We ran PET-OMat-S (machine-learned potential) on the (10-10) facet of AlCo3Zr2 (P6_3/mmc) (film 8.7 angstroms in thickness) and found that its γ_surf is 2.1 J/m^2.

When the (110) facet of Al2Se3 (Imm2) (film 10.9 angstroms in thickness) is calculated with GW (G0W0 from r2SCAN), the computed E_gap is 4.0 eV. As measured, bulk Al2Se3 (α) has a band gap of 3.1 eV.

When the (010) facet of Sc6As5Se (C2/m) (film 17.2 angstroms in thickness) is calculated with r2SCAN+rVV10+SOC (remark: doubtful: it includes the strain energy of another functional's geometry), the γ_surf is 1.8 J/m^2.

When InAlSc4Si4 (P4/m) is calculated with rSCAN, the computed E_gap is 0.0 eV.